Simulation summary

Crystal, Symmetry, Case, Method, Remark, Result
Zn on Ti's site in amorphous Ti47N33O20, -, mean over sites, r2SCAN meta-GGA, a learned potential made the glass, "QTAIM charge of Zn 1.06 e; Bader volume of Zn 9.6 Å3; local magnetic moment of Zn 0 μB; d_min(Zn–X), X = any neighbouring atom 2.01 Å"
hydroxylated wurtzite ZnO(0001) (5.6 bridging OH/nm²), -, "surface Zn atom (bonded to 4 O; 1.3 Å below the adsorbate-free surface's top heavy atom; one of 2 alike) beside intact adsorbed H2O2, at a coverage of 0.92/nm²", r2SCAN on r2SCAN+rVV10 geometries, "the slab has an unscreened polarization field; at best metastable, as a reacted form is lower; a bond of the surface opens", "net Bader charge of the zinc atom in the ground state 1.29 e; Bader charge on core-ionised Zn, counting the hole's positive charge 1.85 e; spread of the Zn 2p3/2 initial-state shifts across like atoms (highest minus lowest) 0.07 eV"
Ni2Si, Pnma, "Zn migration by the interstitial mechanism, axes b < a < c", r2SCAN meta-GGA, -, Bader charge on Zn at the saddle point 0.07 e; transition-state zinc magnetic moment 0 μB; defect relaxation volume in the saddle-point configuration 20.9 Å3; minimum Zn-Ni distance at the transition state 2.14 Å; minimum Zn-Si distance at the transition state 2.18 Å
ZnSe, -, "Au(Zn) defect, charge -1, atom: Zn with 4 Se at 2.41 to 2.47 Å, 4.0 Å from the defect", r2SCAN meta-GGA, -, net Bader charge on Zn in the ground state 0.80 e; Bader charge difference Δq of Zn (defective minus pristine crystal) 0.00 e